Calculated properties

Al10B12Ba8O41(001) slab (#2), 2 Ba termination above O6B by r²SCAN → outward displacement of the outermost Ba atoms relative to the slab centre -0.28 Å